Simulation summary

HSE06 run on NbMoN2 in Pnnm (remark: doubtful: it includes the strain energy of another functional's geometry) finished: formation energy from the elements = -0.75 eV atom⁻¹
mBEEF run on Hf2SnN in R-3m, no. 166 finished: density of states within about 0.2 eV of the Fermi energy = 0.473 states/eV per atom, average Fermi velocity = 6.119 10⁵ m/s
LDA run on Ni4AuSn3 in P4/mmm, no. 123 finished: density of states within about 0.2 eV of the Fermi energy = 0.439 states/eV per atom
PET-OMat-S (machine-learned potential) run on Mg2STe in Pmn21, at 1.5 GPa (remark: without LO-TO splitting) finished: highest phonon wavenumber at q = 0 (without LO–TO splitting) = 339 cm⁻¹
vdW-DF-C09 run on Ca3SeSi3 in Cmmm, no. 65 finished: volume = 30.5 A^3/atom
HSE06 run on HfZr4MoN6 in P3m1, no. 156 finished: density of states within about 0.4 eV of the Fermi energy = 0.304 states/eV per atom
r2SCAN+D3(BJ) run on Ag2HSeI in P2_1/m, no. 11 (remark: doubtful: it includes the strain energy of another functional's geometry) finished: formation energy from the elements = -0.20 eV atom⁻¹
rMS-RPBEl run on CsLaS2 in P6_3/mmc, no. 194, in the unit cell of CsTbS2 finished: calculated lowest direct bandgap = 2.610 eV
PBEsol run on Mg2SiGeP3Bi in P1, no. 1 finished: formation energy from the elements = -0.20 eV atom⁻¹
PBEsol run on NaIrS2 in R3m finished: second-order elastic constant C13 = 44.21 GPa, second-order elastic constant C33 = 91.15 GPa, second-order elastic constant C44 = 12.12 GPa, Voigt-Reuss-Hill Poisson ratio ν_VRH = 0.337, longitudinal sound velocity v_l (polycrystalline) = 4.221 km/s, transverse elastic wave velocity in the polycrystal = 2.094 km/s
PBEsol run on beta-AgAlO2, +1.5% axial strain in the [001] direction (remark: doubtful) finished: average electronic part of the relative permittivity = 4.530, static refractive index n(0) averaged over directions = 2.128
HSE06+D3 run on XeF2 in I4/mmm, no. 139, under 6 GPa pressure finished: relative change in volume ΔV/V_0 = -24.66 %
MS2 run on CaAl2S4 in P-42m, no. 111 (remark: doubtful) finished: reciprocal of the direction-averaged inverse hole effective mass = 1.180 m_e
LDA run on Ba2AgP in R3m finished: frequency of the lowest Γ-point optical mode (negative values denote imaginary frequencies) = 68.77 cm⁻¹
PET-MAD-S 1.6 (machine-learned potential) run on VPdAl2 in P4/mmm, no. 123 finished: frequency of the lowest Γ-point optical mode (negative values denote imaginary frequencies) = 134.8 cm⁻¹
LDA run on Ca2Sn3PbTe6 in C2, no. 5 finished: reciprocal of the direction-averaged inverse hole effective mass = 0.090 m_e, energy relative to the composition-weighted average of CaPb2Te3 and CaSn2Te3 in their Immm forms = 0.231 meV atom⁻¹